DFT results

cubic Ta (space group Im3̄m), one phosphorus atom captured by a single vacancy by PBEsol on rescaled r²SCAN geometries (remark: not checked against measurements) => log10 of the vacancies per host atom needed to trap half of the P (100 °C) -58.0, log10 of the vacancies per host atom needed to trap half of the P (400 °C) -32.6, log10 of the vacancies per host atom needed to trap half of the P (800 °C) -20.8
TiSi (space group Pnma), P trapped at a vacancy of Si by RPBE on rescaled r²SCAN geometries (remark: not checked against measurements) => log10 of the vacancies per host atom needed to trap half of the P (100 °C) -77.6, log10 of the vacancies per host atom needed to trap half of the P (400 °C) -43.2, log10 of the vacancies per host atom needed to trap half of the P (800 °C) -27.2
hexagonal TaSi₂ (space group P6₂22), P bound to the Ta vacancy by RPBE on rescaled r²SCAN geometries (remark: not checked against measurements) => log10 of the vacancies per host atom needed to trap half of the P (100 °C) -41.4, log10 of the vacancies per host atom needed to trap half of the P (400 °C) -23.6, log10 of the vacancies per host atom needed to trap half of the P (800 °C) -15.3
cubic PtAl₂ (space group Fm3̄m), P bound to the Al vacancy by r²SCAN+rVV10 on rescaled r²SCAN geometries (remark: not checked against measurements; the lowest interstitial has a host atom off its site, which may take a high barrier to reach; in the undisturbed crystal it would dissolve less, bind to vacancies much more strongly and perhaps move faster) => log10 of the vacancies per host atom needed to trap half of the P (100 °C) -21.3, log10 of the vacancies per host atom needed to trap half of the P (400 °C) -11.6, log10 of the vacancies per host atom needed to trap half of the P (800 °C) -7.1
tetragonal TiAl₃ (space group I4/mmm), P bound to the Al vacancy, the lowest of the inequivalent Al sites by r²SCAN+rVV10 on rescaled r²SCAN geometries (remark: not checked against measurements) => log10 of the vacancies per host atom needed to trap half of the P (100 °C) -62.2, log10 of the vacancies per host atom needed to trap half of the P (400 °C) -34.8, log10 of the vacancies per host atom needed to trap half of the P (800 °C) -22.1
tetragonal TiAlN₂ (space group I4₁/amd), P bound to the Ti vacancy by r²SCAN+rVV10 on rescaled r²SCAN geometries (remark: not checked against measurements; the small cell strains the interstitial, raising its energy; the lone vacancy reconstructs, with one Al atom moved from its own site to a site of Ti) => log10 of the vacancies per host atom needed to trap half of the P (100 °C) -50.2, log10 of the vacancies per host atom needed to trap half of the P (400 °C) -28.0, log10 of the vacancies per host atom needed to trap half of the P (800 °C) -17.7
orthorhombic TiSi₂ (space group Cmcm), P bound to the Si vacancy, the lowest of the inequivalent Si sites by r²SCAN+rVV10 on rescaled r²SCAN geometries (remark: not checked against measurements; the lowest interstitial has a host atom off its site, which may take a high barrier to reach; in the undisturbed crystal it would dissolve less, bind to vacancies more strongly and perhaps move faster) => log10 of the vacancies per host atom needed to trap half of the P (100 °C) -72.3, log10 of the vacancies per host atom needed to trap half of the P (400 °C) -40.0, log10 of the vacancies per host atom needed to trap half of the P (800 °C) -25.0
CoSi2 (space group Fm-3m), P trapped at a vacancy of Si by DFT-r2SCAN (remark: not checked against measurements) => log10 of the vacancies per host atom needed to trap half of the P (100 °C) -47.1, log10 of the vacancies per host atom needed to trap half of the P (400 °C) -26.0, log10 of the vacancies per host atom needed to trap half of the P (800 °C) -16.2